Calculated properties

Calculations on K2TaNbO6 (space group R3m) (1 + 1 superlattice) with hybrid DFT (HSE06) yield a ρ_calc of 5.828 g/cc, a mean distance to the closest neighbouring atom of 2.086 Å, an a of 5.648 Å, a cell parameter along the c axis of 13.86 Å, an average distance from Nb to its 6 nearest neighbors of 1.998 Å and an average distance from Ta to its 6 nearest neighbors of 2.004 Å.

Calculations on Hf2Ni3CuGa2 (space group P3m1, trigonal) with DFT (LDA) yield an average DOS within approximately ±0.4 eV of the Fermi level of 0.525 states/eV per atom.

With MACE-MPA-0 (machine-learned potential), we obtain for ordered Ba0.5Sr0.5CaAg (space group Amm2, orthorhombic) (1:1 superlattice) a VRH shear modulus G of 10.64 GPa, a Young's modulus (Voigt–Reuss–Hill average) of 27.13 GPa, a frequency of the highest optical mode at Γ in the computed cell of 157.9 cm^-1, a Poisson's ratio (Hill) of 0.275, a polycrystalline P-wave velocity of 2.941 km/s and an isotropic aggregate VS of 1.639 km/s.

With DFT (LDA), we obtain for Zr2ZnN (space group Cmcm, orthorhombic) (remark: doubtful: it includes the strain energy of another functional's geometry) an enthalpy of formation of -1.39 eV/atom.

Calculations on Ta3FeNi (space group Cmme) (2 + 2 superlattice) with DFT-PBEsol yield a volume per atom of 14.9 Å³/atom.

With HISS, we obtain for FeCo2Zn (space group Fm-3m) a net magnetic moment μ of 1.63 μ_B/atom.

Calculations on Pd4TeS (space group P-6m2) (1 + 1 superlattice) with optPBE-vdW yield an average DOS within approximately ±0.4 eV of the Fermi level of 0.604 states/eV per atom.

Calculations on NbFeNi2 (space group P4/mmm, tetragonal) with SCAN yield a net magnetic moment μ of 0.23 μ_B/atom.